First-principles data

At the PET-OMAD-S (machine-learned potential) level, tetragonal Cd<sub>3</sub>IrAu<sub>2</sub> (P4/mmm) shows an elastic constant C<sub>44</sub> of 47.61 GPa, a Poisson's ratio from the Hill-averaged bulk and shear moduli of 0.395, a v<sub>L</sub> (polycrystal) of 3.351 km s⁻¹, a transverse elastic wave velocity in the polycrystal of 1.396 km s⁻¹ and a Debye temperature from elastic constants of 181.1 K. At the PET-OMat-S (machine-learned potential) level, rhombohedral Y<sub>2</sub>IrNi<sub>3</sub> (R-3m) shows an elastic constant C<sub>44</sub> of 54.02 GPa, a Poisson's ratio from the Hill-averaged bulk and shear moduli of 0.319, a v<sub>L</sub> (polycrystal) of 4.662 km s⁻¹, a transverse elastic wave velocity in the polycrystal of 2.404 km s⁻¹ and a Debye temperature from elastic constants of 318.0 K. According to SevenNet-0 (machine-learned potential), tetragonal SrBaSi (P4<sub>2</sub>/mmc) has an elastic constant C<sub>44</sub> of 2.62 GPa, a Poisson's ratio from the Hill-averaged bulk and shear moduli of 0.379, a v<sub>L</sub> (polycrystal) of 3.058 km s⁻¹, a transverse elastic wave velocity in the polycrystal of 1.348 km s⁻¹ and a Debye temperature from elastic constants of 132.5 K. According to PET-OMat-S (machine-learned potential), rhombohedral GdYIr<sub>3</sub>Ga (R3m) has an elastic constant C<sub>44</sub> of 37.18 GPa, a Poisson's ratio from the Hill-averaged bulk and shear moduli of 0.338, a v<sub>L</sub> (polycrystal) of 4.170 km s⁻¹, a transverse elastic wave velocity in the polycrystal of 2.064 km s⁻¹ and a Debye temperature from elastic constants of 262.1 K. According to MACE-MPA-0 (machine-learned potential), Sc2RhZn (P4/mmm) has an elastic constant C<sub>44</sub> of 48.79 GPa, a Poisson's ratio from the Hill-averaged bulk and shear moduli of 0.283, a v<sub>L</sub> (polycrystal) of 4.851 km s⁻¹, a transverse elastic wave velocity in the polycrystal of 2.667 km s⁻¹ and a Debye temperature from elastic constants of 340.1 K. At the PET-OMAD-S (machine-learned potential) level, rhombohedral Pt<sub>4</sub>Cd (R-3m) shows an elastic constant C<sub>44</sub> of 38.83 GPa, a Poisson's ratio from the Hill-averaged bulk and shear moduli of 0.398, a v<sub>L</sub> (polycrystal) of 3.853 km s⁻¹, a transverse elastic wave velocity in the polycrystal of 1.589 km s⁻¹ and a Debye temperature from elastic constants of 214.2 K. According to LDA, hexagonal RbBrCl<sub>2</sub> (P6<sub>3</sub>/mmc) has an elastic constant C<sub>44</sub> of -0.74 GPa. At the PET-OMat-S (machine-learned potential) level, tetragonal IrPt<sub>2</sub>Pd (P4/mmm) shows an elastic constant C<sub>44</sub> of 95.43 GPa, a Poisson's ratio from the Hill-averaged bulk and shear moduli of 0.354, a v<sub>L</sub> (polycrystal) of 4.186 km s⁻¹, a transverse elastic wave velocity in the polycrystal of 1.992 km s⁻¹ and a Debye temperature from elastic constants of 269.1 K. At the MACE-MPA-0 (machine-learned potential) level, rhombohedral CsNa<sub>2</sub>Sb (R3m) shows an elastic constant C<sub>44</sub> of 3.39 GPa and a Poisson's ratio from the Hill-averaged bulk and shear moduli of 0.222. At the SOGGA level, cubic Li<sub>3</sub>TaS<sub>4</sub> (P-43m) shows an elastic constant C<sub>44</sub> of 3.46 GPa, a Poisson's ratio from the Hill-averaged bulk and shear moduli of 0.261, a v<sub>L</sub> (polycrystal) of 2.848 km s⁻¹, a transverse elastic wave velocity in the polycrystal of 1.619 km s⁻¹ and a Debye temperature from elastic constants of 178.6 K. At the EAM (force field) level, tetragonal Pt<sub>4</sub>Cu (I4/mmm) shows an elastic constant C<sub>44</sub> of 89.14 GPa, a Poisson's ratio from the Hill-averaged bulk and shear moduli of 0.375, a v<sub>L</sub> (polycrystal) of 4.096 km s⁻¹, a transverse elastic wave velocity in the polycrystal of 1.830 km s⁻¹ and a Debye temperature from elastic constants of 254.0 K. At the PET-OMat-S (machine-learned potential) level, tetragonal Nb<sub>2</sub>NiSi<sub>2</sub> (P4/mbm) shows an elastic constant C<sub>44</sub> of 144.7 GPa, a Poisson's ratio from the Hill-averaged bulk and shear moduli of 0.287, a v<sub>L</sub> (polycrystal) of 6.613 km s⁻¹, a transverse elastic wave velocity in the polycrystal of 3.615 km s⁻¹ and a Debye temperature from elastic constants of 490.9 K. At the SG4 level, cubic MgLaScIn (F-43m) shows an elastic constant C<sub>44</sub> of 54.16 GPa and a Poisson's ratio from the Hill-averaged bulk and shear moduli of 0.273. At the PET-OMAD-S (machine-learned potential) level, Cd2AgGaTe4 (I-42m) shows an elastic constant C<sub>44</sub> of 21.95 GPa, a Poisson's ratio from the Hill-averaged bulk and shear moduli of 0.335, a v<sub>L</sub> (polycrystal) of 3.324 km s⁻¹, a transverse elastic wave velocity in the polycrystal of 1.654 km s⁻¹ and a Debye temperature from elastic constants of 173.9 K. According to PBEsol, cubic ScAgZnAl (F-43m) has an elastic constant C<sub>44</sub> of 62.26 GPa, an orientationally averaged unscreened plasma frequency of 5.546 eV, an orientation-averaged ρλ product of 12.76 10⁻¹⁶ Ω m², a Poisson's ratio from the Hill-averaged bulk and shear moduli of 0.334, a v<sub>L</sub> (polycrystal) of 4.957 km s⁻¹ and a transverse elastic wave velocity in the polycrystal of 2.477 km s⁻¹. At the PBEsol level, trigonal Cd<sub>6</sub>STe<sub>5</sub> (P-3m1) shows an elastic constant C<sub>44</sub> of 30.23 GPa, a Poisson's ratio from the Hill-averaged bulk and shear moduli of 0.327, a v<sub>L</sub> (polycrystal) of 3.542 km s⁻¹, a transverse elastic wave velocity in the polycrystal of 1.795 km s⁻¹ and a Debye temperature from elastic constants of 203.0 K. At the PET-OMAD-S (machine-learned potential) level, hexagonal ZrPd<sub>2</sub>Zn (P6<sub>3</sub>/mmc) shows an elastic constant C<sub>44</sub> of 31.32 GPa, a Poisson's ratio from the Hill-averaged bulk and shear moduli of 0.367, a v<sub>L</sub> (polycrystal) of 4.642 km s⁻¹, a transverse elastic wave velocity in the polycrystal of 2.130 km s⁻¹ and a Debye temperature from elastic constants of 280.1 K. According to PET-OMat-S (machine-learned potential), tetragonal SrNiGe<sub>3</sub> (I4mm) has an elastic constant C<sub>44</sub> of 40.11 GPa, a Poisson's ratio from the Hill-averaged bulk and shear moduli of 0.292, a v<sub>L</sub> (polycrystal) of 4.385 km s⁻¹, a transverse elastic wave velocity in the polycrystal of 2.378 km s⁻¹ and a Debye temperature from elastic constants of 293.6 K. According to PET-OMat-S (machine-learned potential), tetragonal TiNb<sub>2</sub>Si<sub>2</sub> (P4/mbm) has an elastic constant C<sub>44</sub> of 127.8 GPa, a Poisson's ratio from the Hill-averaged bulk and shear moduli of 0.236, a v<sub>L</sub> (polycrystal) of 7.266 km s⁻¹, a transverse elastic wave velocity in the polycrystal of 4.271 km s⁻¹ and a Debye temperature from elastic constants of 562.1 K. At the HSE06 level, cubic ordered Mg<sub>0.5</sub>Zn<sub>0.5</sub>La (Fm-3m) shows an elastic constant C<sub>44</sub> of 35.04 GPa, a Poisson's ratio from the Hill-averaged bulk and shear moduli of 0.261, a v<sub>L</sub> (polycrystal) of 3.632 km s⁻¹, a transverse elastic wave velocity in the polycrystal of 2.066 km s⁻¹ and a Debye temperature from elastic constants of 222.5 K. At the PET-OMat-S (machine-learned potential) level, AgNiP (I4/mmm) shows an elastic constant C<sub>44</sub> of 9.17 GPa, a Poisson's ratio from the Hill-averaged bulk and shear moduli of 0.449, a v<sub>L</sub> (polycrystal) of 4.080 km s⁻¹, a transverse elastic wave velocity in the polycrystal of 1.243 km s⁻¹ and a Debye temperature from elastic constants of 173.1 K. At the PET-OMat-S (machine-learned potential) level, CsCdP (P63/mmc) shows an elastic constant C<sub>44</sub> of 11.67 GPa, a Poisson's ratio from the Hill-averaged bulk and shear moduli of 0.207, a v<sub>L</sub> (polycrystal) of 3.268 km s⁻¹, a transverse elastic wave velocity in the polycrystal of 1.987 km s⁻¹ and a Debye temperature from elastic constants of 202.2 K. According to PET-OMat-S (machine-learned potential), hexagonal NbW<sub>4</sub>MoC<sub>6</sub> (P-6m2) has an elastic constant C<sub>44</sub> of 215.5 GPa, a Poisson's ratio from the Hill-averaged bulk and shear moduli of 0.226, a v<sub>L</sub> (polycrystal) of 7.190 km s⁻¹, a transverse elastic wave velocity in the polycrystal of 4.277 km s⁻¹ and a Debye temperature from elastic constants of 639.2 K. According to PET-MAD-S 1.6 (machine-learned potential), KAlSiO4 (I-4) has an elastic constant C<sub>44</sub> of 1.71 GPa and a Poisson's ratio from the Hill-averaged bulk and shear moduli of 0.394. According to PET-OMat-S (machine-learned potential), tetragonal CaMgPtGe<sub>2</sub> (I-4m2) has an elastic constant C<sub>44</sub> of 40.68 GPa, a Poisson's ratio from the Hill-averaged bulk and shear moduli of 0.293, a v<sub>L</sub> (polycrystal) of 4.224 km s⁻¹, a transverse elastic wave velocity in the polycrystal of 2.284 km s⁻¹ and a Debye temperature from elastic constants of 280.3 K. At the SevenNet-0 (machine-learned potential) level, Sr3VPO8 (R3m) shows an elastic constant C<sub>44</sub> of 23.97 GPa, a Poisson's ratio from the Hill-averaged bulk and shear moduli of 0.335, a v<sub>L</sub> (polycrystal) of 5.171 km s⁻¹, a transverse elastic wave velocity in the polycrystal of 2.578 km s⁻¹ and a Debye temperature from elastic constants of 357.4 K. According to SevenNet-0 (machine-learned potential), tetragonal TaZnAl<sub>2</sub> (I-4m2) has an elastic constant C<sub>44</sub> of 30.56 GPa, a Poisson's ratio from the Hill-averaged bulk and shear moduli of 0.397, a v<sub>L</sub> (polycrystal) of 4.698 km s⁻¹, a transverse elastic wave velocity in the polycrystal of 1.942 km s⁻¹ and a Debye temperature from elastic constants of 261.5 K. At the PET-MAD-S 1.6 (machine-learned potential) level, tetragonal Zn₂AsBr (I4̄2d, tetragonal) shows an elastic constant C<sub>44</sub> of 21.02 GPa, a Poisson's ratio from the Hill-averaged bulk and shear moduli of 0.315, a v<sub>L</sub> (polycrystal) of 3.699 km s⁻¹, a transverse elastic wave velocity in the polycrystal of 1.922 km s⁻¹ and a Debye temperature from elastic constants of 219.0 K. According to PET-OMat-S (machine-learned potential), hexagonal Ti<sub>2</sub>GeN (P6<sub>3</sub>/mmc) has an elastic constant C<sub>44</sub> of 117.5 GPa, a Poisson's ratio from the Hill-averaged bulk and shear moduli of 0.285, a v<sub>L</sub> (polycrystal) of 6.729 km s⁻¹, a transverse elastic wave velocity in the polycrystal of 3.687 km s⁻¹ and a Debye temperature from elastic constants of 521.3 K. At the PBEsol level, cubic MgPdNiIn (F-43m) shows an elastic constant C<sub>44</sub> of 74.55 GPa, an orientationally averaged unscreened plasma frequency of 7.023 eV, an orientation-averaged ρλ product of 7.921 10⁻¹⁶ Ω m² and a Poisson's ratio from the Hill-averaged bulk and shear moduli of 0.376. According to PET-MAD-S 1.6 (machine-learned potential), rhombohedral NaScS<sub>2</sub> (R3m) has an elastic constant C<sub>44</sub> of 17.10 GPa, a Poisson's ratio from the Hill-averaged bulk and shear moduli of 0.262, a v<sub>L</sub> (polycrystal) of 5.892 km s⁻¹, a transverse elastic wave velocity in the polycrystal of 3.348 km s⁻¹ and a Debye temperature from elastic constants of 405.0 K. According to PET-OMat-S (machine-learned potential), AlCo6P4 (P-6m2) has an elastic constant C<sub>44</sub> of 65.30 GPa, a Poisson's ratio from the Hill-averaged bulk and shear moduli of 0.331, a v<sub>L</sub> (polycrystal) of 6.769 km s⁻¹, a transverse elastic wave velocity in the polycrystal of 3.401 km s⁻¹ and a Debye temperature from elastic constants of 507.3 K.